Calculated properties

Crystal & System & Theory & Remark & Segregation energy relative to the film center (negative = favorable) [eV per Al] \\
\hline
substrate-free HfO$_2$ film 6 cation layers thick, cut parallel to the (001) plane of the monoclinic P21/c crystal & 2×1 cell, bare, doped with 2 Al for Hf and 1 O vacancy per 53 Å² cell, dopants in the second cation layer & r2SCAN on r2SCAN+rVV10 geometries & the same calculation in r2SCAN+rVV10 missed its lab check & -0.363 \\